First-principles data

compound & space group & case & functional & remark & result \\
\hline
cubic TiY$_3$O & Pm-3m & - & PBEsol & - & wavenumber of the lowest-lying optical phonon at the Brillouin zone centre (negative if imaginary) 134.8 cm-1 \\
tetragonal CdCu$_2$Sr$_2$O$_2$Se$_2$ & I4/mmm & - & r2SCAN & - & D$_{calc}$ 6.137 g/cm3; ⟨d$_{NN}$⟩ 2.432 Å; cell length a 4.272 Å; unit cell dimension c 17.93 Å; avg. NN distance at the Cd site (4 neighbors) 2.136 Å \\
cubic AlCuRuIr & F-43m & - & N12 & - & B$_0$ 227 GPa \\
rhombohedral TeSeO$_6$ & R-3 & uniaxial strain ∥ [0001]: +2.4%, transverse dimensions constant & HSE06 & - & calculated E$_g$ (direct) 2.347 eV \\
tetragonal Rb$_4$OCl$_2$ & I4/mmm & - & LDA & doubtful: the gap is so narrow that the bands may be inverted & hole eff. mass (directional harmonic avg.) 0.875 m₀ \\
monoclinic Na$_2$RbSbSeS$_3$ & Cm & - & PBEsol & without LO-TO splitting & highest-frequency Γ mode without LO–TO splitting 367 cm-1 \\
hexagonal VZrB$_4$ & P6/mmm & (2,2) superlattice & PBEsol & - & resistivity ρ at 300 K 12 uOhm cm \\
monoclinic InAl$_3$PAsSb$_2$ & Cm & - & r2SCAN & - & volume per atom 27 Å³ per atom \\